Simulation summary

Task: estimate the harmonic transition-state theory on rev-vdW-DF2 result for the dissociation of adsorbed Ta(CH3O)(NH2) to adsorbed Ta(CH3O) and NH2 on N-terminated ε-TaN(10-11) (remark: this method missed its lab check on barriers).
Answer: log10(k1/s⁻¹), forward step, T = 200 °C 5.9, log10(k1/s⁻¹), forward step, T = 300 °C 7.2, log10(k1/s⁻¹), forward step, T = 400 °C 8.1 and log10 of the backward rate constant in site⁻¹ s⁻¹ at 300 °C and unit coverages 6.1

Task: estimate the HSE06 result for titanium-site rhodium in tetragonal TiSrO3 [#140] (overall spin moment 1 μB when the defect charge is 0, 0 μB when it is -1) (remark: depends on the cell's size; may include a distortion of the host itself).
Answer: ΔQ in the one-dimensional configuration coordinate diagram (0/-1) 1.38 amu^½ Å and largest shift in atomic position between the relaxed 0 and -1 charge states 0.08 angstrom

Q: What does rev-vdW-DF2//r2SCAN+rVV10 give for the reaction Hf* + F* + iPrOH(g) → Hf(OiPr)* + HF(g) at a top Hf atom (originally bonded to 6 F; already out on the surface, 6.3 Å from its lattice site) on F-terminated m-HfO2(-111) (18.3 F nm⁻²) (with surface reconstruction, 1.31 nm² surface cell) (remark: not checked against measurements; a state may be metastable; the surface has many rebuilt forms, and lower ones may exist; the surface is metastable, as it has a lower form)?
A: The reaction energy ΔE for taking up the ligand is 0.37 eV.

Task: estimate the r2SCAN result for a complex of one oxygen vacancy and 2 hydrogen atoms near the interface of amorphous SiO2 with the β-Ga2O3(-201) substrate (site 1.0 Å deep in the β-Ga2O3 layer from interface 1) (remark: one site in one model; a metastable level in HSE06; includes a wider rearrangement of the stack; its depth differs with its charge; the same calculation in HSE06 missed its lab check).
Answer: E(+1/0) − EV(β-Ga2O3) 1.96 eV

Task: estimate the optB88-vdW//rev-vdW-DF2 result for Co(Me-amd)2 adsorbed on Si-terminated CoSi2(111) precovered with 8.1 H per nm² (1.49 nm² cell, Me-amd: N,N'-dimethylacetamidinate) (remark: the same calculation in rev-vdW-DF2 missed its lab check on clean surfaces; it may split as it lands; the layer has a lower arrangement that the search missed).
Answer: surface binding energy of the adsorbate, Eb (negative if bound) -4.50 eV

Q: What does HSE06 give for bromine in an interstitial position in rutile GeO2 (at the global minimum of its migration energy profile) (remark: a rival form or path lies close; not checked against measurements)?
A: The relaxation volume in charge state -1 with the Fermi level at the valence band maximum is 24.9 Å^3 and the relaxation volume for q = -1, EF at the CBM is 16.5 Å^3.

Q: What does r2SCAN give for a Ga atom (bonded to 4 O; 2.33 Å from the defect) at interstitial H (charge +1; as a hydroxyl; nearest metals Ga at 2.3 Å, Ga at 2.5 Å, Ga at 2.6 Å, Ga at 3.0 Å and Ga at 3.2 Å) in amorphous In-Ga oxide (In:Ga = 1:5) (remark: not checked against measurements; a learned potential made the glass; without the cell's charged background, about 0.2 eV higher per unit of positive charge; with the core hole its sign may differ)?
A: The Ga 1s binding energy shift without final-state effects, relative to the Ga average in the defect-free film is 0.28 eV and the Ga 1s binding energy shift without final-state effects, relative to the same atom in the absence of the defect is 0.72 eV.

Task: estimate the r2SCAN+rVV10 result for the etch step (*O)2(*SiCl)SiCl + Cl(g) → (*O)2SiCl2 + *SiCl• (Cl• breaking the Si-Si dimer bond; O inserted in two of its back bonds) on dimer-reconstructed Si(100)-(2×1) surface with each dimer atom capped by one Cl (periodic surface cell, 1.18 nm² in area) (remark: this method missed its lab check on barriers; a lower path may exist; semilocal DFT tends to lower or remove radicals' barriers; without the halogen atom's spin-orbit coupling).
Answer: transition-state energy relative to the separated reactants 0.05 eV

Task: estimate the PBEsol result for cluster of 4 Nb atoms on Cu(100) (most stable configuration found, no reaction with the surface) (remark: the same calculation in r2SCAN+rVV10 missed its lab check; the program warned about an electronic state).
Answer: Eb/n relative to isolated gas-phase atoms (positive = bound) 6.37 eV

Q: What does r2SCAN give for a Ga atom (bonded to 5 O; to 6 O without the defect; 2.33 Å from the defect) at an O vacancy holding two H (charge +2; as one H on metal and a hydroxyl; the missing O was bonded to 3 Ga; nearest metals Ga at 2.0 Å, Ga at 2.1 Å, Ga at 2.3 Å, Ga at 2.8 Å and Ga at 3.1 Å) in amorphous InGaO_x (In/Ga = 1/2) (remark: not checked against measurements; a learned potential made the glass; without the cell's charged background, about 0.2 eV higher per unit of positive charge; with the core hole its sign may differ)?
A: The Ga 1s binding energy shift without final-state effects, relative to the Ga average in the defect-free film is 0.21 eV and the Ga 1s binding energy shift without final-state effects, relative to the same atom in the absence of the defect is 0.15 eV.

Task: estimate the rev-vdW-DF2 result for the reaction SiH3CH3* → SiH2CH3* + H* on Co/Si-terminated CoSi(100) precovered with 20.5 Co per nm² (1.17 nm² cell) (remark: this method missed its lab check on clean surfaces' barriers; an adsorbed state may be short-lived; only an estimate, as no saddle converged).
Answer: activation energy of the reverse reaction from the separately adsorbed products 0.72 eV

Task: estimate the PW6B95-D3(BJ)//ωB97X-D3(BJ) result for the gas-phase protolysis Zr(NH2)3Cl + NH3 → Zr(NH2)4 + HCl (remark: the same calculation in ωB97M-V missed its lab check on transition metals' reaction enthalpies).
Answer: ΔHr(T = 298 K) 116.2 kJ mol⁻¹

Q: What does RPBE//rev-vdW-DF2 give for SiH2I on Ni/Si-terminated NiSi(111) with preadsorbed acac (1.9 nm⁻²) (1.54 nm² cell, acac: acetylacetonate) (remark: the same calculation in rev-vdW-DF2 missed its lab check on clean surfaces)?
A: The formation energy relative to SiH4(g), HI(g) and H2(g) is -0.68 eV.

Q: What does r2SCAN+rVV10 give for a single Pb adatom on Hf(0001) (remark: this method missed its lab check on metal adatoms; the slab's magnetism may be an artefact)?
A: The ΔE_ads from the free atom (negative = exothermic) is -4.084 eV.

Q: What does RPBE give for Ta diffusion along the (10-12)[1-210] symmetric tilt grain boundary in hcp Ru (remark: the same calculation in r2SCAN missed its lab check)?
A: The Q ∥ [1-210] (incl. any defect formation) is 3.66 eV, the Q ∥ [10-1-1] (incl. any defect formation) is 4.19 eV, the change in diffusion activation energy from bulk to boundary (direction of lowest activation energy) is -1.08 eV and the effective boundary activation energy with segregation, Qgb + E_seg, minus the bulk activation energy (lowest-Q direction) is -1.56 eV.

Task: estimate the r2SCAN result for lanthanum-doped ZrO2 in the polar Pca2_1 phase, La on 6.25% of cation sites with compensating V_O on 1.56% of O sites (in-plane lattice fixed to the polar phase's (001) plane at -2% biaxial strain, most stable orientation of this phase, one Zr30La2O63 special quasirandom structure) (remark: not checked against measurements).
Answer: energy referenced to the polar Pca21 film -21.4 meV per formula unit

Task: estimate the r2SCAN with semicore states result for an In atom (bonded to 5 O at 2.08 to 2.21 Å) in amorphous In-Ga-Zn oxide (In:Ga:Zn = 3:1:1) (defect-free, quenched sample 8) (remark: such values missed their lab check, which had only other elements; a learned potential made the glass).
Answer: ¹¹⁵In NMR quadrupolar coupling parameter C_Q 314 MHz

Q: What does r2SCAN give for La_i in amorphous Ni50Ta50 (initial guess: largest voids, structure relaxed, mean across sites) (remark: not checked against measurements; a learned potential made the glass)?
A: The insertion energy relative to bulk La is 2.78 eV and the solution energy at the transition state of the lowest-barrier hop (bulk La reference) is 4.55 eV.

Q: What does DD-PBE0 on HSE06 geometries give for Tc on Si's site in beta-Si3N4 [P63/m] (charge +2, spin 1/2, about Cs symmetry, nucleus: Tc with 4 N at 1.82 to 1.85 Å, part of the defect and with the most spin)?
A: The net spin within the atom's Voronoi cell is 0.686 electrons.

Q: What does rev-vdW-DF2 give for NiCl adsorbed on Ni-terminated δ-Ni2Si(100) (axes b < a < c) precovered with 15.3 Si per nm² (1.05 nm² cell) (remark: this method missed its lab check on clean surfaces; a bond is so stretched that an adsorbate may be little more than its pieces)?
A: The formation energy (reference species: Ni(s), HCl(g), H2(g)) is -1.44 eV and the ΔΔE_ads vs. clean surface (positive = weaker binding) is -0.09 eV.

Task: estimate the PBEsol on r2SCAN+rVV10 geometries result for a slab model of the monoclinic Hf0.5Zr0.5O2 (111) surface (P21/c, free-standing, 6 cation layers) (Hf and Zr in alternate planes, bare, doped with 1 Si for Hf per 49 Å² cell, dopants in the second cation layer) (remark: not checked against measurements).
Answer: solution energy with α-cristobalite consumed and monoclinic HfO2 released 1.510 eV per Si and doping-induced change in the vacuum level difference (dopant-side surface minus opposite surface) -0.02 eV

Task: estimate the rev-vdW-DF2 result for the reaction AlH(CH3)2* → Al(CH3)2* + H* on Al-terminated γ-TiAl(110) precovered with 7.3 Br per nm² (slab area 1.37 × 10⁻¹⁴ cm² per cell) (remark: this method missed its lab check on clean surfaces' barriers; the layer has a lower arrangement that the search missed; the barrier may be too high, as the path starts above the reactants' lowest state; the saddle has no imaginary mode on a rigid slab; the surface itself rearranges; may include a further rebuilding of the surface; it binds differently on the clean surface).
Answer: ΔETS relative to the clean surface (gas-phase reference for both) 0.93 eV

Q: What does HSE06 ΔSCF on r2SCAN+rVV10 geometries give for a C atom (in C5CrO5; bonded to O and Cr; C-O 1.15 Å, C-Cr 1.83 Å) of the adsorbed product of the step Cr(CO)6 → Cr(CO)5* + CO on hydroxylated α-cristobalite SiO2(101) (single silanols, 4.9 OH/nm²) (at a coverage of 0.61/nm²) (remark: its lab check passed, but had no case like this; the product may have lower forms; less sure, as electrons probably drifted into a level that the hole pulls down)?
A: The C 1s binding energy (referenced to the vacuum level of the adsorbate-free surface, calibrated to one measured line) is 292.32 eV.

Task: estimate the PBEsol + non-self-consistent spin-orbit coupling on rescaled r2SCAN geometries result for a free-standing [110] NW (diameter 0.96 nm) of RuSi [#221] (24 atoms per unit cell, composition Ru12Si12, T = 300 K, transport along the wire axis) (remark: not checked against measurements).
Answer: ballistic Landauer conductance at μ − EF = -0.2 eV 7.21 G₀, ballistic Landauer conductance at μ − EF = -0.1 eV 7.08 G₀, ballistic Landauer conductance at μ − EF = +0.1 eV 6.53 G₀ and ballistic Landauer conductance at μ − EF = +0.2 eV 5.81 G₀

Task: estimate the LC-ωPBE-D3(BJ)/SMD//B3LYP-D4 with no outer waters and a literature proton hydration energy result for the aqueous equilibrium [Zr(OH)4(H2O)2] + H3P2O7⁻ + H⁺ ⇌ [Zr(P2O7)(H2O)6] (ligand, in any protonation state: pyrophosphate) (remark: not checked against measurements, and ωB97M-V/SMD's mean absolute error on binding constants is 9.3 log units).
Answer: log10 equilibrium constant (25 °C) 18.3

Task: estimate the r2SCAN ΔSCF on r2SCAN+rVV10 geometries result for an O atom (in MoO2; bonded to Mo, and to Ge of the surface) of the adsorbed product of the step MoO2Cl* → MoO2* + Cl* (earlier: MoO2Cl2 dissociates at its bond to Cl) on clean Ge(100)-p(2×2) with buckled dimers (at a coverage of 0.78/nm²) (remark: not checked against measurements; the product may have lower forms).
Answer: EB(O 1s) − EB(O 1s, O bonded to Mo in MoO2Cl2 gas) -3.62 eV, initial-state term of ΔEB(O 1s) relative to O attached to Mo in MoO2Cl2 gas -1.31 eV and O 1s BE shift due to final-state effects, referenced to O bound to Mo in MoO2Cl2 vapor -2.31 eV

Task: estimate the rev-vdW-DF2 on r2SCAN+rVV10 geometries result for Sr adatom on free-standing O-doped 1H-MoS2 monolayer (one upper-face S replaced by O) (remark: the same calculation in r2SCAN+rVV10 missed its lab check; may not be converged).
Answer: E_ads at the most favorable site, referenced to the isolated atom, positive for binding 2.07 eV, energy at the top of the pass-through barrier, relative to the atom far from the sheet 5.65 eV, most favorable site energy, adatom on the perfect sheet as reference -0.77 eV and transition-state energy for passing through the sheet, relative to an adatom on the pristine sheet 6.95 eV

Q: What does HSE06 give for In_P near the Al2O3/In-terminated InP(001) interface (4.7 Å into the InP from interface 2, the lower cation-terminated (001) face of InP against Al2O3, at a site bonded to 4 In) (remark: one site in one model; a metastable level; includes a wider rearrangement of the stack; not converged with the cell's size; this method missed its lab check)?
A: The thermodynamic charge transition level ε(+3/+1) referenced to the InP valence band maximum is 0.48 eV.

Task: estimate the r2SCAN on r2SCAN+rVV10 geometries result for the reaction C=C + HCl → C(Cl)-CH of one molecule with one C=C bond in a-C:H with 36 at.% H (modeled as C96H54) (at one 1.32 Å bond picked as typical, with the attacked C bonded to 3 C, and the double bond's other C to 1 H and 2 C at angles of 117° and 122° to the bond) (remark: the same calculation in r2SCAN+rVV10 missed its lab check on reaction energies; the glass is a bond-switching model).
Answer: reaction energy relative to the gas-phase molecule and the pristine glass (negative = exothermic) 0.87 eV

Q: What does ωB97X-D3(BJ) give for the gas-phase ligand exchange TaH(CH3)3Cl + SiH4 → TaH2(CH3)3 + SiH3Cl?
A: The molar activation entropy from infinitely separated reactants along the singlet reaction path at 1 bar and 298 K is -152.4 J/(mol K) and the ΔZPE‡ (singlet, relative to separated reactants) is 7.6 kJ mol⁻¹.

Task: estimate the r2SCAN with HSE06 band edges result for aluminum-site gadolinium in ordered Ga0.25Al0.75P [#215] (chemically ordered alloy).
Answer: only stable charge state 0.00 e

Q: What does HSE06-D3(BJ)//r2SCAN+rVV10 give for the etch step CCl4(g) → CCl3 (near the surface, with no covalent bond to it) + Cl (on 2 In), where the CCl3 is held as a cation (CCl4 breaking its C-Cl bond) on bare bixbyite In2O3(111) (1.78 nm² cell) (remark: not checked against measurements)?
A: The energy of adsorption before reaction (negative = favourable) is -0.86 eV and the relative energy of the product (separated reactants = 0) is -0.18 eV.